Simulation summary

crystal	case	method	remark	⁶⁹Ga isotropic hyperfine coupling [MHz]	anisotropic part (A∥ − a_iso)/2 of the ⁶⁹Ga hyperfine interaction [MHz]
hexagonal gallium(III) nitride	Cd_Ga-Sn_Ga complex, charge +1, spin 1/2, about Cs symmetry, nucleus: Ga with 4 N at 1.94 to 1.95 Å, 4.35 Å from the atom with the most spin, mean of 2 alike	r2SCAN on HSE06 geometries	the isotropic part lacks core polarization; in a test radical the isotropic part was over 25% off the all-electron value	-16.2	0.78